Simulation summary

DFT (PBEsol) run on LiCaBN2 (space group I-4m2) finished: elastic constant C33 = 95.08 GPa, elastic constant C44 = 5.24 GPa, polycrystalline Poisson's ratio ν (Hill average) = 0.413, longitudinal acoustic velocity (polycrystalline average) = 6.693 km s⁻¹, speed of sound (shear waves, polycrystal) = 2.575 km s⁻¹, Debye temperature from elastic constants = 345.5 K
DFT (PBEsol) run on C4GePb5 (space group I-4, #82) finished: elastic constant C33 = 119.9 GPa, elastic constant C44 = 61.17 GPa, polycrystalline Poisson's ratio ν (Hill average) = 0.253, longitudinal acoustic velocity (polycrystalline average) = 3.861 km s⁻¹, speed of sound (shear waves, polycrystal) = 2.220 km s⁻¹, Debye temperature from elastic constants = 268.0 K